formula; symmetry; functional; remark; energy of mixing from ZnTlAlSe3Te and ZnTlAlS3Te in the P1 structure [meV/atom]
ZnTlAlSe2STe; P1, triclinic; rVV10; doubtful: it includes the strain energy of another functional's geometry; -1.575